Computed values

Ba5B4O10F2 [#15] | GLLB-SC | theoretical GLLB-SC direct–fundamental gap difference 0.02 eV
Ba3In2O5Te [P4/mmm] | GLLB-SC | theoretical GLLB-SC direct–fundamental gap difference 0.00 eV
CdAg2SiTe4 [#121] | GLLB-SC | theoretical GLLB-SC direct–fundamental gap difference 0.00 eV
CsZr2As3O12 [#167] | GLLB-SC | theoretical GLLB-SC direct–fundamental gap difference 0.00 eV
CdKAs [#129] | GLLB-SC | theoretical GLLB-SC direct–fundamental gap difference 0.00 eV